Within LDA, ordered ZnGa₀.₅Al₁.₅O₄ (Cm) ((010) in-plane biaxial strain of -4.5%) (remark: doubtful) is found to have a hole mass (harmonic mean over directions) of 1.646 m_e. ordered GaTe₀.₂₅Se₀.₇₅ (P3m1) was studied in PBE, where its hole mass (harmonic mean over directions) equals 0.146 m_e.